amorphous Ga-Zn-O with Ga:Zn = 1:2, Ga atom (with a share of the trapped electrons; neighbours O at 1.87, 1.89 and 1.93 Å; nearest metal Zn at 2.43 Å; 4.1 Å from the defect) at interstitial H (charge -1; as a hydroxyl; nearest metals Ga at 2.3 Å, Zn at 2.4 Å, Zn at 2.6 Å, Zn at 2.7 Å and Zn at 3.0 Å) by HSE06 ΔSCF on r²SCAN geometries (remark: not checked against measurements; a learned potential made the glass; metals trap two of the electrons, and in HSE06 such forms are almost never as stable as charge +1; includes a lasting rearrangement of the glass; without the cell's charged background, about 0.2 eV higher per unit of positive charge) => ΔBE(Ga 2p) relative to the Ga mean in the defect-free film -1.05 eV
Si–N bond cleavage in the silicon nitride cluster model Si(NHSiH3)F2-NHSiH3 by HF with HCl in aqueous solution, with 3 extra waters treated explicitly, 1 mol L⁻¹ preassembled etchant, via an associative path other than the lowest path identified by ωB97M-V/SMD//B3LYP-D4 (remark: this method missed its lab check; ωB97M-V's Si-N barriers are far below those from measured etch rates) => activation free energy at 25 °C (largest rise from the reactants or any earlier minimum) 57.1 kJ/mol
Ge-Ge bond-breaking step in germanium etching by aqueous F⁻ (cluster model GeH2(GeH3)-GeH3), 1 M etchant, no further explicit water, direct path not via an adduct by B3LYP-D4/C-PCM (remark: this method missed its lab check; rough, as its top isn't a saddle; with so few waters the barrier may be far off; ωB97M-V's barriers for Ge and SiGe are far above those from measured etch rates) => free energy rise between the two structures that determine the ωB97M-V barrier (25 °C) 79.2 kJ/mol
cubic AlGa7As8 (space group F-43m), C dopant on an Al site, alloy with an ordered atomic arrangement by DD-RSH-CAM (remark: this method missed its lab check on levels) => ZPL (h⁺ capture at q = 0) 1.14 eV, E_rel (h⁺ capture at q = 0) 0.12 eV, mean phonon energy of the q → q + 1 hole-capture transition with q = 0 29 meV, lower bound to the Huang-Rhys S factor for hole capture at a centre in charge state 0 4.2, classical barrier ΔEb for non-radiative hole capture in the 0 charge state 2.18 eV, emission peak energy for radiative hole capture in charge state 0 1.02 eV
beta-Si3N4, Ir interstitial defect, charge -2, spin 1/2, about C3h symmetry, nucleus: Si with 4 N at 1.73 to 1.75 Å, 3.09 Å from the atom with the most spin, mean of 6 alike by DD-PBE0 on HSE06 geometries (remark: this charge is never the stable one) => spin density integrated over the atom's Voronoi cell 0.001 electrons
hydroxylated, reconstructed SrO-terminated (001) surface of tetragonal SrTiO3, with OH bridging two Sr and lattice OH, after replacing 3.3 OH per nm² by Cl, reaction OH(surface) + 1/2 Cl2(g) → Cl(surface) + 1/2 O2(g) + 1/2 H2(g), simulation cell with a 1.21 nm² cross-section parallel to the surface by HSE06//r²SCAN+rVV10 (remark: not checked against measurements) => average ΔE of reaction over the coverage range from zero to the present coverage 0.66 eV
hydroxylated w-ZnO(0001) with a bridging OH coverage of 5.6 nm⁻², Ti atom (in C9H21O3Ti; bonded to 3 O, and to 2 O of the surface) of the adsorbed product of the step O-H* + Ti(OiPr)4 → O-Ti(OiPr)3* + iPrOH, surface concentration Γ = 0.92 nm⁻² by r²SCAN ΔSCF on r²SCAN+rVV10 geometries (remark: not checked against measurements; the slab has an unscreened polarization field; the product may have lower forms; less sure for a transition metal in a compound) => core-level Ti 2p3/2 binding-energy shift (relative to Ti bonded to 4 O in gaseous Ti(OiPr)4) -2.75 eV, initial-state part of the Ti 2p3/2 shift (relative to Ti bonded to 4 O in gaseous Ti(OiPr)4) -1.69 eV, final-state (screening) part of the Ti 2p3/2 shift (relative to Ti bonded to 4 O in gaseous Ti(OiPr)4) -1.06 eV
aqueous-phase reaction of GeH3-OH with water that breaks the Ge–O bond, +3 explicit H2O, pure H2O, associative by ωB97M-V/C-PCM//B3LYP-D4 (remark: this method missed its lab check; the change with temperature is unreliable) => base-10 logarithm of the per-bond Eyring rate (s⁻¹) in neat water at 80 °C -3.4, base-10 logarithm of the per-bond Eyring rate (s⁻¹) in neat water at 160 °C -1.8
GaAs, Te–vacancy pair moving on the As sublattice, path: the lowest for long-range travel, charge -2 by r2SCAN (remark: a rival form or path lies close; this method missed its lab check) => activation energy for migration under hydrostatic strain, volume change -1.5% 3.159 eV, activation energy for migration under hydrostatic strain, volume change +1.5% 3.280 eV, migration energy at -2% biaxial strain in the (001) plane for the most favorable orientation 2.963 eV, migration energy at +2% biaxial strain in the (001) plane for the most favorable orientation 3.094 eV, Em under [110] uniaxial stress at -1% strain (most favourable orientation) 3.115 eV, Em under [110] uniaxial stress at +1% strain (most favourable orientation) 3.158 eV
orthorhombic Co2MoB4 (space group Immm) by HSE06 (remark: not checked against measurements; this method has a lower state, which isn't used) => ρλ along the a axis at constant λ 14.0 ×10⁻¹⁶ Ω m², product of bulk resistivity and electron mean free path for current along b, with constant mean free path 10.9 ×10⁻¹⁶ Ω m², ρ₀λ product along c (constant mean free path approximation) 24.3 ×10⁻¹⁶ Ω m², product of bulk resistivity and electron mean free path, averaged over current directions, with constant mean free path 14.7 ×10⁻¹⁶ Ω m²
(Ca, Hf) co-doped layered hexagonal Al0.67Sc0.33N with 4.17% Ca and 4.17% Hf on the cation sites, layers held flat, zero stress, one Al28Sc16Hf2Ca2N48 special quasirandom structure (SQS) by r²SCAN+rVV10 => Q_Bader(Al), mean 2.51 e, Q_Bader(Sc), mean 1.88 e, Q_Bader(Hf), mean 2.35 e, Q_Bader(Ca), mean 1.39 e, Q_Bader(N), mean -2.24 e
AlAs, arsenic–aluminum divacancy, q = 0 by r2SCAN (remark: such values missed their lab check, which had only other elements; one k-point can split like atoms by about 0.3 eV) => initial-state Al 2p core-level binding-energy shift relative to the perfect crystal, averaged over 3 atoms 3.6 Å from the defect center 0.75 eV, initial-state Al 2p core-level binding-energy shift relative to the perfect crystal, averaged over 4 atoms 4.1 Å from the defect center -0.29 eV, initial-state Al 2p core-level binding-energy shift relative to the perfect crystal, averaged over 2 atoms 4.2 Å from the defect center -0.29 eV, initial-state Al 2p core-level binding-energy shift relative to the perfect crystal, averaged over 3 atoms 4.9 Å from the defect center -0.39 eV
SiH3CH3* → SiH2CH3* + H* step on Si-terminated Mo3Si(110) at a PF3 precoverage of 3.7 nm⁻², 1.35 nm² of surface per periodic cell by harmonic transition-state theory on rev-vdW-DF2 (remark: this method missed its lab check on clean surfaces' barriers; the layer rearranges into a higher form than its reference, and a lower one may exist; the saddle has no imaginary mode on a rigid slab) => log10(kf/s⁻¹) at 200 °C 11.7, log10(kf/s⁻¹) at 300 °C 11.9, log10(kf/s⁻¹) at 400 °C 12.0, log10 of the site-normalized backward rate constant in s⁻¹ at unit coverages, 300 °C 10.1
SnS2-supported SnSSe layer (Se-Sn-S upward) in AbC AcB registry, sites labeled bottom to top, uppercase for anions and lowercase for cations, strained to the same lattice parameter by LDA (remark: not checked against measurements) => absolute VBM position (referenced to the vacuum above) -6.310 eV, conduction-band minimum (CBM) measured from the upper-surface vacuum level -5.701 eV
a Si dangling bond (backed by two Si and one Ge) near the interface of HfO2/SiO2 on Si0.5Ge0.5(001) strained to Si, 0.5 Å into the Si0.5Ge0.5 from interface 1, the upper (001) face of Si0.5Ge0.5 against SiO2, total charge +1, reaction: Si-H → bare Si + H in a nearby bond by r2SCAN (remark: one path at one site in one model; a carrier stays in the bands, so the reacting atoms have another charge; the same calculation in HSE06 missed its lab check) => ETS − EIS 2.45 eV
amorphous In-Zn-O with In:Zn = 5:1, O atom (neighbours Zn at 2.03 Å (which has 4 O), In at 2.15 Å (6 O), In at 2.15 Å (6 O), In at 2.39 Å (6 O)), no defects, quench #4, broadening = 1 eV, energy calibrated to expt. ZnO peak by LAK with a full core hole on r²SCAN geometries (remark: not checked against measurements; a learned potential made the glass) => X-ray absorption cross-section σ at O K-edge peak 1 of 2 0.90 Mb, peak absorption cross section at the oxygen K edge (2nd peak out of 2) 0.86 Mb
InGaZnO4 (space group P2/m), Sn on Ga's site next to a vacancy of Zn, with its cations ordered, net spin 1 μB at charge 0 and 0 μB at charge -1 by HSE06 + one-dimensional multiphonon theory (remark: one charge is never the lowest (negative U); the carrier changes its orbital on the way; from an extrapolated curve; near or past the s-wave limit, so it only shows fast capture; such values missed their lab check badly, and real capture can be far faster) => σp(T = 300 K) for direct multiphonon capture of a hole at a defect of charge -1 6.7e-13 cm², σp(T = 150 K) for direct multiphonon capture of a hole at a defect of charge -1 1.5e-12 cm², σp(T = 450 K) for direct multiphonon capture of a hole at a defect of charge -1 3.9e-13 cm², hole trapping coefficient at 300 K via direct multiphonon emission, trap charge state -1 prior to capture 5.4e-06 cm³/s, local Arrhenius activation energy of the cross-section for capturing a hole at charge -1, near 300 K -0.03 eV
aniline adsorbed on α-cristobalite SiO2(101) with 4.9 Cl per nm², adsorbed as the whole molecule, 0.61 per square nanometre by rev-vdW-DF2//r²SCAN+rVV10 (remark: not checked against measurements) => ΔE_ads (negative means binding) -0.38 eV
yttrium-doped o-HfO2 (Pbcn), dopant content 6.25% of cation sites, compensating oxygen-vacancy content 1.56% of oxygen sites, in-plane lattice fixed to the polar phase's (111) plane at +3% biaxial strain, most stable orientation of this phase, one Hf30Y2O63 special quasirandom structure by PBEsol (remark: not checked against measurements) => total energy difference with respect to the Pca2_1 ferroelectric film 43.1 meV per formula unit
a-InGaZnO (In:Ga:Zn = 1:2:1), In atom (bonded to 5 O; 3.64 Å from the defect) at an O vacancy holding one H (charge +1; as H on metal; the missing O was bonded to 2 Ga and 1 Zn; nearest metals Ga at 1.6 Å, Zn at 2.6 Å, Ga at 2.7 Å, Ga at 2.9 Å and Ga at 3.1 Å) by LAK on r²SCAN geometries (remark: such values missed their lab check, which had only other elements; a learned potential made the glass) => QCC C_Q for In-115 -109 MHz
F_i point defect near the interface of a-HfO2 on a-InGa3Zn2O8, 5.4 Å inside a-InGa3Zn2O8 from interface 1, coordinated by 1 Ga (q = +1) or 2 Zn (q = -1) by HSE06 (remark: one site in one model; this method missed its lab check) => isotropic 17O hyperfine splitting constant of the atom bearing the most spin density, in the 0 charge state -50.7 MHz
freestanding anatase (I41/amd) TiO2 (101) slab with 6 cation layers, 2×1 cell, bare, 2 Sc on Ti sites and 1 O vacancy per 39 Å² cell, dopants in the outermost cation layer by one-shot HSE06 on r²SCAN+rVV10 orbitals and geometries (remark: not checked against measurements; one-shot gaps come out too wide in this compound; the k-mesh can miss a band edge) => χ (dopant-side surface) 3.58 eV, electron affinity χ on the far side of the film 4.24 eV, calculated band gap (counting any surface states) 4.13 eV
a-HfO2/a-InGaZnO4 stack, Ga atom (bonded to 4 O at 1.80 to 1.90 Å; 2.4 Å from the defect's centre; 6.8 Å into the amorphous InGaZnO4 from the interface) at an O vacancy with added 2 H (charge +4; 5.5 Å into the amorphous InGaZnO4 from the interface) in a stack by PBEsol ΔSCF on HSE06 geometries (remark: atoms' shifts narrowly missed their lab check; one small model of the interface; includes a wider rearrangement of the stack; atoms move off their sites; the passivant doesn't stay bonded at the defect) => defect-induced shift in the Ga 2p binding energy of the same atom 0.80 eV, contribution of initial-state effects to the gallium 2p XPS shift compared with the same atom without the defect 0.79 eV, contribution of final-state screening to the gallium 2p XPS shift compared with the same atom without the defect 0.01 eV
one N2 molecule on free-standing monolayer 1H-MoS2 with a vacancy of one Mo and all its six S neighbours, chemisorbed by r²SCAN+rVV10 (remark: one such state, which may not be the lowest) => maximum displacement d_max of any atom in the sheet 0.27 angstrom, total spin magnetic moment 0.00 μ_B, magnitude of the largest atomic moment opposing the main one, in its PAW sphere 0.66 μ_B, maximum atomic magnetic moment, absolute value integrated over the PAW sphere 0.72 μ_B
aqueous [Ge(C2H4O2)(OH)(H2O)]⁺, distorted trigonal pyramidal, singlet, ligand bound by 1 carboxyl O, protonated at carboxyl O; ligand, in any protonation state: acetate by ωB97M-V/SMD//B3LYP-D4 with no outer waters => ε_HOMO -10.196 eV, lowest virtual orbital energy εL (possibly a diffuse state) 0.633 eV, Gibbs energy of solvation in a continuum solvent -271.1 kJ/mol, electric dipole moment μ (centre-of-mass origin) 3.88 D
B- and P-doped silica glass with B:P:Si = 3:2:14 (simulated as Si28B6P4O75), reaction P-O + CH3OH → P-OCH3 + H-O of one molecule with one P-O bond, local environment of one typical 1.57 Å bond: 4 O around the attacked P, 1 P and 1 Si around the departing O, with a 123° bond angle at the latter by PBE0-D3(BJ) on r²SCAN+rVV10 geometries (remark: the glass is a bond-switching model) => calculated Eg (Γ point, unreacted cell without the molecule) 7.81 eV, calculated Eg (supercell, Γ, pre-reaction complex) 6.48 eV, calculated Γ-point band gap of the cell at the transition state 7.36 eV, calculated cell bandgap at the Γ point after the reaction 7.74 eV
amorphous In-Ga-Zn oxide (In:Ga:Zn = 2:1:2), O atom (bonded to 1 In, 1 Ga and 2 Zn at 1.84 to 2.33 Å), defect-free, quenched sample 5 by r2SCAN (remark: such values missed their lab check; a learned potential made the glass) => ¹⁷O quadrupolar coupling constant C_Q 4.11 MHz, EFG asymmetry parameter η 0.73
a-InGaZnO (In:Ga:Zn = 4:1:1), In atom (with a share of the trapped electrons; neighbours O at 2.19, 2.21, 2.24, 2.30 and 2.42 Å; nearest metal In at 2.86 Å; 2.58 Å from the defect) at an O vacancy holding one H (charge -1; as H on metal; the missing O was bonded to 3 In; nearest metals In at 1.4 Å, In at 2.2 Å, In at 2.6 Å, In at 3.6 Å and Ga at 3.8 Å) by LAK ΔSCF on r²SCAN geometries (remark: not checked against measurements; a learned potential made the glass; metals trap two of the electrons, and in HSE06 such forms are almost never as stable as charge +1; includes a lasting rearrangement of the glass; without the cell's charged background, about 0.2 eV higher per unit of positive charge) => ΔBE(In 3d) relative to the In mean in the defect-free film -0.25 eV
F⁻-induced scission of the Si-Cl bond of the halogen-etched Si model cluster Si(SiH3)3-Cl in water, associative attack at 1 molar etchant, with 6 more water molecules included explicitly by PBE0-D3(BJ)/SMD//B3LYP-D4 (remark: this method missed its lab check; the change with temperature is unreliable; rough, as its top isn't a saddle) => common logarithm of the transition-state theory (TST) rate per bond per second in 1 molar etchant at 80 °C 7.2
H interstitial defect in a-HfO2/a-SiO2 sandwiched by two TiN(001) electrodes with 1.7 excess O/nm², 4.0 Å from the electrode's outer plane at interface 1 (with the amorphous HfO2), in the amorphous HfO2, 8.6×10¹³ per cm² by HSE06 (remark: one site in one model; includes a wider rearrangement of the stack; only one void was searched; not checked against measurements) => defect formation energy, EF set by the metal electrode, μ from the total energy of the H2 molecule 0.00 eV
additional ruthenium atom in the amorphous ZrSiO4 matrix, total cell charge +2, mean over cells of the lowest-energy site by r2SCAN (remark: a learned potential made the glass) => net Bader charge of Ru 1.23 e, total magnetic moment 3 μ_B
gaseous SrS, name: strontium monosulfide by G0W0@ωB97X-D3(BJ)//ωB97X-D3(BJ) (remark: not checked against measurements) => ionisation energy of occupied level 2, counted from the highest, degenerate levels grouped 6.4 eV, ionisation energy of occupied level 3, counted from the highest, degenerate levels grouped 16.2 eV